DFT results

r2SCAN+rVV10 predicts that zirconium trisulfide (ZrS3) [P2_1/m] has a bulk elastic modulus of 43 GPa.

r2SCAN+rVV10 predicts that ZrSnSi2Se6 [P312] has a bulk elastic modulus of 28 GPa.

r2SCAN predicts that KBiTi2O6 [P4mm] has a bulk elastic modulus of 73 GPa.

r2SCAN+D4 gives Y5ZrN4F4 [P2/m] a bulk elastic modulus of 122 GPa.

r2SCAN+U predicts that Na2NiHfO4 [P2/c] has a bulk elastic modulus of 116 GPa.

r2SCAN+rVV10 gives bismuth niobate (BiNbO4) [C2/c] a bulk elastic modulus of 149 GPa.

r2SCAN gives CaHfV2O8 [I-4] a bulk elastic modulus of 162 GPa.

r2SCAN+D4 gives Bi2Sb2Te3 [R-3m] a bulk elastic modulus of 31 GPa.

r2SCAN gives Sc2IrAl [F-43m] a bulk elastic modulus of 136 GPa.

r2SCAN gives Au3Al [Pm-3m] a bulk elastic modulus of 152 GPa.

r2SCAN+U gives Cu2Be5SiO8 [P2/m] a bulk elastic modulus of 212 GPa.

r2SCAN gives Fe2HfSi [Fm-3m] a bulk elastic modulus of 230 GPa.

r2SCAN+rVV10 predicts that Cs3GeTe3 [C2/c] has a bulk elastic modulus of 13 GPa.

r2SCAN+rVV10 predicts that SrI2·6H2O [P321] has a bulk elastic modulus of 21 GPa.

r2SCAN gives sodium niobium oxide (phase Q) a bulk elastic modulus of 98 GPa. Experimentally, NaNbO3 (Pbcm) has a bulk modulus of 157.5 GPa (298 K).

r2SCAN+rVV10 predicts that CsSi3As3 [Pmn2_1] has a bulk elastic modulus of 29 GPa.

r2SCAN gives indium(III) nitride (InN) [Pm-3n] a bulk elastic modulus of 112 GPa. Experiment gives InN (wurtzite, P63mc) a bulk modulus of 139 GPa (from measured elastic constants).

r2SCAN predicts that Ta9Ir8AuGa2Si7 [I-4m2] has a bulk elastic modulus of 217 GPa.

r2SCAN+U predicts that Ba2CuO3 [Immm] has a bulk elastic modulus of 91 GPa.

r2SCAN gives rock salt scandium arsenide [Fm-3m] a bulk elastic modulus of 92 GPa.

r2SCAN predicts that Sr6Mg23Bi [Fm-3m] has a bulk elastic modulus of 30 GPa.

r2SCAN+rVV10 predicts that strontium peroxide (SrO2) [P3_121] has a bulk elastic modulus of 88 GPa.

r2SCAN+rVV10 predicts that KBaSr2Sc2W2O12 [P-4m2] has a bulk elastic modulus of 169 GPa.

r2SCAN predicts that CaMnSn [P4/nmm] has a bulk elastic modulus of 48 GPa.